Q: What does r2SCAN meta-GGA give for Dy2Pd2Ge3 (Cmcm)?
A: The ρ_calc is 9.44 g/cm³, the energy above the lowest-energy combination of other phases is -1 meV per atom and the DOS at E_F is 0.43 per eV per atom.